Computed values

When WF6 adsorbed on bare TiN(100) (1.16 nm² cell) is calculated with transition-state theory on r2SCAN+rVV10 (remark: not checked against measurements), the Arrhenius activation energy for molecular desorption (250 °C) is 3.57 eV, the log10 A (s⁻¹), molecular desorption, 250 °C is 18.0, the log10 of the molecular desorption rate constant in s⁻¹ at 150 °C is -24.5, the log10 of the molecular desorption rate constant in s⁻¹ at 250 °C is -16.3, the log10 of the molecular desorption rate constant in s⁻¹ at 350 °C is -10.8 and the log10 of the molecular desorption rate constant in s⁻¹ at 450 °C is -6.9.
We ran transition-state theory on HSE06-D3(BJ)//r2SCAN+rVV10 on HfCl4 adsorbed on a full inhibitor layer of acetic acid (bound by AcOH + NH2* → C2H3O2* + NH3; 4.3 per nm²), less one molecule per cell, on amorphous Si<sub>3</sub>N<sub>4</sub> surface with 4.3 NH<sub>2</sub> nm⁻² and 4.3 NH nm⁻² (surface cell area 1.16 nm²) (remark: not checked against measurements; one patch of a glass that a learned potential made; the slab has a lower form; with estimated vibrations) and found that its Arrhenius activation energy for molecular desorption (250 °C) is 2.19 eV, its log10 of the molecular desorption rate constant in s⁻¹ at 150 °C is -9.1, its log10 of the molecular desorption rate constant in s⁻¹ at 250 °C is -4.1 and its log10 of the molecular desorption rate constant in s⁻¹ at 350 °C is -0.7.
We ran transition-state theory on r2SCAN+rVV10 on HfCl4 adsorbed on a full inhibitor layer of butyl(dimethylamino)dimethylsilane (bound by SiMe2(nBu)(NMe2) → SiC8H20N* + ½ H2; 1.3 per nm²), less one molecule per cell, on bare Cu(111) (1.48 nm² cell) (remark: not checked against measurements; with estimated vibrations) and found that its Arrhenius activation energy for molecular desorption (250 °C) is 1.48 eV, its log10 A (s⁻¹), molecular desorption, 250 °C is 16.8, its log10 of the molecular desorption rate constant in s⁻¹ at 150 °C is -0.8, its log10 of the molecular desorption rate constant in s⁻¹ at 250 °C is 2.6 and its log10 of the molecular desorption rate constant in s⁻¹ at 350 °C is 4.9.
When bis(ethylbenzene)molybdenum adsorbed on a full inhibitor layer of trimethoxy(propyl)silane (bound by Si(nPr)(OMe)3 + H* → SiC5H13O2* + CH4O; 2.8 per nm²), less one molecule per cell, on amorphous SiO<sub>2</sub> with 4.1 OH/nm² (surface cell area 1.45 nm²) is calculated with transition-state theory on r2SCAN+rVV10 (remark: not checked against measurements; one patch of a glass that a learned potential made; the slab has a lower form; with estimated vibrations), the Arrhenius activation energy for molecular desorption (250 °C) is 0.80 eV, the log10 A (s⁻¹), molecular desorption, 250 °C is 18.4, the log10 of the molecular desorption rate constant in s⁻¹ at 150 °C is 8.9, the log10 of the molecular desorption rate constant in s⁻¹ at 250 °C is 10.7 and the log10 of the molecular desorption rate constant in s⁻¹ at 350 °C is 12.0.
We ran transition-state theory on optB88-vdW//r2SCAN+rVV10 on butyl(dimethylamino)dimethylsilane adsorbed on amorphous Al<sub>2</sub>O<sub>3</sub> with 7.2 OH/nm² (surface cell area 2.22 nm²) (remark: not checked against measurements; one patch of a glass that a learned potential made; the slab has a lower form) and found that its Arrhenius activation energy for molecular desorption (250 °C) is 1.43 eV, its log10 of the molecular desorption rate constant in s⁻¹ at 150 °C is 3.9, its log10 of the molecular desorption rate constant in s⁻¹ at 250 °C is 7.2, its log10 of the molecular desorption rate constant in s⁻¹ at 350 °C is 9.4 and its log10 of the molecular desorption rate constant in s⁻¹ at 450 °C is 11.0.
When pentakis(dimethylamido)tantalum adsorbed on bare W(110) (1.13 nm² cell) is calculated with transition-state theory on optB88-vdW//r2SCAN+rVV10 (remark: not checked against measurements; the adsorbed molecule has a nearly broken bond), the Arrhenius activation energy for molecular desorption (250 °C) is 1.96 eV, the log10 of the molecular desorption rate constant in s⁻¹ at 150 °C is -0.9, the log10 of the molecular desorption rate constant in s⁻¹ at 250 °C is 3.6, the log10 of the molecular desorption rate constant in s⁻¹ at 350 °C is 6.6 and the log10 of the molecular desorption rate constant in s⁻¹ at 450 °C is 8.7.
When MoCl5 adsorbed on a full inhibitor layer of phenol (bound by phenol → C6H5O* + ½ H2; 2.6 per nm²), less one molecule per cell, on clean molybdenum (110) surface (surface cell area 1.54 nm²) is calculated with transition-state theory on rev-vdW-DF2//r2SCAN+rVV10 (remark: not checked against measurements; with estimated vibrations), the Arrhenius activation energy for molecular desorption (400 °C) is 5.60 eV, the log10 of the molecular desorption rate constant in s⁻¹ at 250 °C is -36.0, the log10 of the molecular desorption rate constant in s⁻¹ at 400 °C is -23.9 and the log10 of the molecular desorption rate constant in s⁻¹ at 550 °C is -16.3.
When HfCl4 adsorbed on a full inhibitor layer of bis(dimethylamino)dimethylsilane (bound by SiMe2(NMe2)2 + H* → SiC4H12N* + C2H7N; 2.0 per nm²), less one molecule per cell, on amorphous TiO<sub>2</sub> with 4.1 OH/nm² (surface cell area 1.46 nm²) is calculated with transition-state theory on rev-vdW-DF2//r2SCAN+rVV10 (remark: not checked against measurements; one patch of a glass that a learned potential made; with estimated vibrations), the Arrhenius activation energy for molecular desorption (250 °C) is 1.52 eV, the log10 of the molecular desorption rate constant in s⁻¹ at 150 °C is -0.3, the log10 of the molecular desorption rate constant in s⁻¹ at 250 °C is 3.2 and the log10 of the molecular desorption rate constant in s⁻¹ at 350 °C is 5.5.
We ran transition-state theory on r2SCAN+rVV10 on RuO4 adsorbed on a full inhibitor layer of 2,2,6,6-tetramethyl-3,5-heptanedione (enol) (bound by Hthd → C11H19O2* + ½ H2; 1.9 per nm²) on clean ruthenium (0001) surface (surface cell area 1.57 nm²) (remark: not checked against measurements; the adsorbed precursor is ionized, so this holds only at about one per cell; with estimated vibrations) and found that its Arrhenius activation energy for molecular desorption (250 °C) is 0.95 eV, its log10 A (s⁻¹), molecular desorption, 250 °C is 15.4, its log10 of the molecular desorption rate constant in s⁻¹ at 150 °C is 4.1, its log10 of the molecular desorption rate constant in s⁻¹ at 250 °C is 6.3 and its log10 of the molecular desorption rate constant in s⁻¹ at 350 °C is 7.7.
When bis(ethylcyclopentadienyl)ruthenium adsorbed on a full inhibitor layer of ethanol (bound by EtOH + OH* → C2H5O* + H2O; 5.9 per nm²), less one molecule per cell, on amorphous HfO<sub>2</sub> with 6.7 OH/nm² (surface cell area 1.19 nm²) is calculated with transition-state theory on r2SCAN+rVV10 (remark: not checked against measurements; one patch of a glass that a learned potential made; with estimated vibrations), the Arrhenius activation energy for molecular desorption (250 °C) is 0.78 eV, the log10 A (s⁻¹), molecular desorption, 250 °C is 18.2, the log10 of the molecular desorption rate constant in s⁻¹ at 150 °C is 8.9, the log10 of the molecular desorption rate constant in s⁻¹ at 250 °C is 10.7 and the log10 of the molecular desorption rate constant in s⁻¹ at 350 °C is 11.9.
We ran transition-state theory on optB88-vdW//r2SCAN+rVV10 on H2O adsorbed on a full inhibitor layer of acetylacetone (enol) (bound by Hacac + OH* → C5H7O2* + H2O; 2.8 per nm²) on wurtzite CoO(0001) with 5.7 bridging OH per nm² (a model of native cobalt oxide) (surface cell area 1.40 nm²) (remark: r2SCAN+rVV10 missed its lab check on layers' densities and losses; includes a rearrangement of the surface; this method nearly closes the oxide's gap) and found that its Arrhenius activation energy for molecular desorption (250 °C) is 1.03 eV, its log10 of the molecular desorption rate constant in s⁻¹ at 150 °C is 4.9, its log10 of the molecular desorption rate constant in s⁻¹ at 250 °C is 7.3, its log10 of the molecular desorption rate constant in s⁻¹ at 350 °C is 8.9 and its log10 of the molecular desorption rate constant in s⁻¹ at 450 °C is 10.0.